Calculated properties

crystal & space group & case & theory & remark & result \\
\hline
OAc⁻(g) → CH3CO⁻(g) + O(g) & - & parent molecule: the neutral radical of the acetato ligand & ωB97M-V//ωB97X-D3(BJ) & not checked against measurements & ΔE_diss(0 K) 7.21 eV \\
a-In–Ga–Zn–O with cation ratio In:Ga:Zn = 5:1:3 & - & O atom (bonded to 4 In; to 3 In without the defect; 3.96 Å from the defect) at an O vacancy (charge +2; the missing O was bonded to 2 In and 1 Zn; nearest metals Zn at 2.2 Å, In at 2.3 Å, In at 2.7 Å, Zn at 3.2 Å and In at 3.3 Å) & LAK on r2SCAN geometries & such values missed their lab check; a learned potential made the glass & ¹⁷O quadrupole coupling constant (C_Q) 1.74 MHz \\
m-ZrO2 (001) slab in vacuum (P21/c, 6 cation layers) & - & biaxially strained by +1.5%, no adsorbates & r2SCAN+rVV10 & this method missed its lab check & cation layer 1–2 spacing change vs. bulk (layer 1 at surface, avg. of both sides) 2.1 %; cation layer 2–3 spacing change vs. bulk (layer 1 at surface, avg. of both sides) 1.5 %; cation layer 3–4 spacing change vs. bulk (layer 1 at surface, avg. of both sides) 1.3 % \\
bare Mo(110) slab & - & reacted EtI (split into C2H5 (on Mo) and I (on Mo)), adsorbed at a surface density of 0.89 × 10¹⁴ per cm² & r2SCAN on r2SCAN+rVV10 geometries & other products may be lower & work function after adsorption 3.92 eV \\
clean RuAl(110) surface & - & surface Ru atom (bonded to 6 Al and 4 Ru, and to C and O of the adsorbate; 0.2 Å above the adsorbate-free surface's top heavy atom) beside intact adsorbed CO2, adsorbed at a surface density of 1.00 × 10¹⁴ per cm² & r2SCAN ΔSCF on r2SCAN+rVV10 geometries & its lab check passed, but had no case like this; its calibration, in a metal, may not carry over & binding energy Eb of the ruthenium 3d5/2 level with respect to the Fermi energy after calibration to one experimental line 279.12 eV \\
cubic LuGa3 & Pm-3m, #221 & - & RPBE + Boltzmann transport & the same calculation in r2SCAN missed its lab check & electron-phonon resistivity ρe-ph at T = 295 K 14.2 μΩ-cm; electron-phonon resistivity ρe-ph at T = 373 K 17.9 μΩ-cm; electron-phonon resistivity ρe-ph at T = 673 K 31.6 μΩ-cm \\
low-density non-crystalline InGaZnO4 (mass density 4.75 g/cm³) & - & H atom (neighbours Zn at 1.62 Å (which has 3 O), Zn at 1.68 Å (3 O); nearest O at 2.81 and 3.01 Å) at interstitial H (charge -1; as H on metal; nearest metals Zn at 1.6 Å, Zn at 1.7 Å, Ga at 3.7 Å, In at 3.8 Å and Zn at 3.9 Å) & LAK on r2SCAN geometries & such values missed their lab check, which had only other elements; a learned potential made the glass; usually not the lowest form at this charge; includes a lasting rearrangement of the glass & ²H quadrupole coupling constant C_Q 0.061 MHz; asymmetry parameter of the nuclear quadrupole interaction 0.64 \\
N-for-O substitution in amorphous Ga-Zn oxide with 2 Ga to every 1 Zn & - & O site originally coordinated by two Ga at 1.85 and 2.03 Å and two Zn at 2.12 and 2.15 Å & HSE06 (relaxed in HSE06) & a learned potential made the glass; not checked against measurements, and a related check on crystals missed; one site in one model; includes a lasting rearrangement of the glass & effective correlation energy U_eff -0.48 eV \\